Sc6MgZr3 (P2_1/m) was studied in DFT (r2SCAN), where its formation energy equals 0.03 eV/atom.

Within r2SCAN+rVV10, TaNb3Se8 (Pm) is found to have a mean Bader basin volume (Ta) of 13.9 Å³, a mean Bader basin volume (Nb) of 13.9 Å³ and a mean Bader basin volume (Se) of 26.7 Å³.

BaYAgSe3 (P21/m) was studied in r2SCAN+rVV10, where its mean Bader basin volume (Ag) equals 19.6 Å³, its mean Bader basin volume (Ba) equals 27.2 Å³, its mean Bader basin volume (Y) equals 15.1 Å³ and its mean Bader basin volume (Se) equals 34.5 Å³.

Within DFT (r2SCAN), MgHf4Pd15 (P4/mmm) is found to have a states at the Fermi level of 0.21 per eV per atom.

Cs2NaNbOF5 (I4mm) was studied in DFT (r2SCAN), where its energy above hull equals 10 meV/atom, its cohesive energy equals 4.70 eV/atom and its density equals 4.67 g/cm³.

MgIn2Te2Se2 (C2) was studied in r2SCAN+rVV10, where its electron mass (at 7° from a) equals 0.17 m_e, its electron mass (at 7° from the normal to the ab plane) equals 0.21 m_e and its electron mass (along b) equals 0.22 m_e.

Within r2SCAN+rVV10, Ca4Pt (Cmce) is found to have a volume of 36.2 Å³/atom.

Within DFT (r2SCAN), CaZnGa6 (P4/mmm) is found to have a unscreened plasma energy of free electrons of 5.62 eV, a least unscreened plasma energy over polarisations of 3.62 eV, a lowest plasmon of 13.91 eV, a plasmonic quality −ε1/ε2 at 633 nm of 0.19, a sunlight absorbed by an opaque piece of 30 % and a daylight through a 10 nm film of 18 %.

BaAg2RuCl8 (P-1) was studied in r2SCAN+rVV10, where its electron density of states mass equals 4.2 m_e, its effective density of conduction states at 300 K equals 2.1e+20 per cm³, its distance to the next conduction band of its spin equals 0.12 eV, its hole mass equals 7.0 m_e, its hole density of states mass equals 8.8 m_e and its effective density of valence states at 300 K equals 6.5e+20 per cm³.

LaSbF8 (P2_1/m) was studied in r2SCAN + SOC, where its valence spin splitting equals 0.00 meV, its valence spin splitting coefficient α equals 0.00 eV Å, its conduction spin splitting equals 0.00 meV and its conduction spin splitting coefficient α equals 0.00 eV Å.

AgBiPdS3 (P2_12_12_1) was studied in DFT (r2SCAN), where its bulk over shear modulus equals 2.58, its longitudinal sound speed equals 2.87 km/s, its transverse sound speed equals 1.45 km/s, its mean sound speed equals 1.63 km/s, its Debye temperature equals 173 K and its minimum lattice thermal conductivity equals 0.41 W/(m K).

Within DFT (r2SCAN), Rh4GaAs (Pmc2_1) is found to have an absorption of a small sphere in water (400 to 700 nm) of 14 μm²/μm³ and an absorption of a small sphere in water (700 to 1350 nm) of 3.8 μm²/μm³.